Simulation summary

The Sn–Ta complex (Sn_Hf–Ta_Hf) in monoclinic HfO2 (space group P21/c, monoclinic) was studied in r2SCAN, where its metastable transition level above valence band (+1/0) equals 3.74 eV and its metastable transition level above valence band (0/-1) equals 3.38 eV.
The Ga–Y complex (Ga_Zr–Y_Zr) in monoclinic ZrO2 (space group P21/c, monoclinic) was studied in HSE06, where its metastable transition level above valence band (-1/-2) equals 1.13 eV and its metastable transition level below conduction band (-1/-2) equals 4.08 eV.
Within r2SCAN, the C–C complex (C_O–C_O) in α-Al2O3 (space group R-3c, rhombohedral) (remark: C_O–C_O(-4) may not be converged; a level of C_O–C_O may be missing) is found to have a metastable transition level above valence band (-3/-4) of 5.27 eV.
The C–C complex (C_N–C_N) in beta-Si3N4 (space group P63/m, hexagonal) was studied in r2SCAN, where its metastable transition level above valence band (0/-1) equals 3.07 eV and its metastable transition level above valence band (-1/-2) equals 2.29 eV.
La vacancy in hexagonal La2O3 (space group P-3m1) was studied in r2SCAN (remark: the host may rearrange around v_La(-1)), where its metastable transition level above valence band (-1/-2) equals 1.03 eV.
Within HSE06, Ga on Hf's site next to La on Hf's site in HfZrO4 (space group Pc) (an ordered alloy) is found to have a metastable transition level above valence band (-1/-2) of 1.25 eV and a metastable transition level below conduction band (-1/-2) of 4.33 eV.
Sn on Ga's site next to a vacancy of Zn in InGaZnO4 (space group P2/m) (an ordered alloy) was studied in HSE06, where its metastable transition level above valence band (+1/0) equals 1.00 eV, its metastable transition level below conduction band (+1/0) equals 1.98 eV, its metastable transition level above valence band (0/-1) equals 0.86 eV and its metastable transition level below conduction band (0/-1) equals 2.13 eV.
The B–vacancy complex (B_Ga–V_N) in α-GaN was studied in r2SCAN, where its metastable transition level above valence band (+3/+2) equals 0.24 eV and its metastable transition level above valence band (+2/+1) equals 0.07 eV.
Within r2SCAN, Hf on Ga's site next to S on O's site in beta-Ga2O3 (space group C2/m) is found to have a metastable transition level above valence band (+4/+3) of -0.36 eV, a metastable transition level above valence band (+3/+2) of 0.73 eV and a metastable transition level above valence band (+2/+1) of 0.04 eV.